DFT results

Calculations on a C atom (in C9H24N3O3Zr; bonded to H, N, C and O) of the adsorbed product of the step O-Zr(NEtMe)3* + O3 → O-Zr(NEtMe)2(NMeCHMe-OOOH)* (earlier: Zr(NEtMe)4 binds at O-H and loses NEtMe as HNEtMe) on low-cristobalite SiO2 (101) facet terminated by single silanols at 4.9/nm² (coverage 0.61 per nm²) with r2SCAN on r2SCAN+rVV10 geometries (remark: the product may have lower forms) yield a Bader charge of C (ground state) of 0.74 e, a Bader charge of C (with the core hole, counting its charge) of -0.37 e and an adsorbate's gain of Bader electrons with the core hole (which overstates the charge transfer) of 0.08.

With ωB97X-D3(BJ), we obtain for the gas-phase silylation TS for SnCl2 + SiH2Cl2 → Sn(SiHCl2)Cl + HCl (singlet path) a magnitude of the imaginary frequency of 882 cm-1, a Sn-H distance (additional bond between the two reactants) of 2.17 Å, a Sn-H Mayer bond order (additional bond between the two reactants) of 0.13 and a total Hirshfeld charge on the first reactant's atoms of 0.02 e.